Q: What does DFT-PBEsol give for AuNiSn2 (P-31m)?
A: The enthalpy of formation is -0.2 eV per atom.

Task: estimate the DFT-PBE result for NbWS$_4$ (P-6m2, #187) (remark: doubtful: it includes the strain energy of another functional's geometry).
Answer: enthalpy of formation -0.9 eV per atom

Q: What does WC give for ZnMnTe$_2$ (P-3m1, #164) (remark: not the ground state; doubtful: it includes the strain energy of another functional's geometry)?
A: The enthalpy of formation is 0.0 eV per atom.

Q: What does DFT-PBE give for Zr$_2$SiN$_4$ (Cc, #9)?
A: The enthalpy of formation is -1.3 eV per atom.

Q: What does optB88-vdW give for WZrTe4 (P21/m)?
A: The enthalpy of formation is -0.4 eV per atom.

Task: estimate the DFT-PBEsol result for CoAgCu (P3m1) (remark: not the ground state).
Answer: enthalpy of formation 0.3 eV per atom

Q: What does DFT-PBEsol give for BaPtF6 (R-3) (remark: doubtful: it includes the strain energy of another functional's geometry)?
A: The enthalpy of formation is -2.4 eV per atom.

Q: What does PET-OMAD-S (machine-learned potential) give for SiSeH$_2$ (P4/mmm, #123)?
A: The enthalpy of formation is 0.2 eV per atom.